Task: estimate the DFT-r2SCAN result for an O atom (bonded to 1 In, 1 Ga and 2 Zn at 1.88 to 2.23 Å) in InGaZnO4 with an amorphous structure (no defects, quench #3) (remark: such values missed their lab check; a learned potential made the glass).
Answer: ¹⁷O NMR quadrupolar coupling parameter C_Q -2.95 MHz and EFG tensor asymmetry 0.80